| Formula | Symmetry | Case | Functional | Calculated E_gap [eV] |
|---|---|---|---|---|
| Cd₄Mg₃S₂Se₅ | R3m | +2.4% equibiaxial strain in (112̄0), other strain components zero | HSE | 0.79 |
| C6H8N2 | P21/c | at 1.5 GPa | optB88-vdW | 2.34 |
| V₃Se₂Te₄ | P6̄m2 | - | HSE | 0.00 |
| Hf4SnS7Se3 | P3m1 | - | GW (G0W0@PBEsol) | 1.24 |
| LaRu2Si | Cmcm | at 8 GPa | optPBE-vdW | 0.00 |
| MoW₃Rh₈ | P1̄ | - | HSE | 0.00 |
| In₃Ga₂P₂Bi₃ | R3m | - | HSE | 0.00 |
| Sn₅SiC₄ | Cm | under 8 GPa pressure | GGA-PBEsol | 0.00 |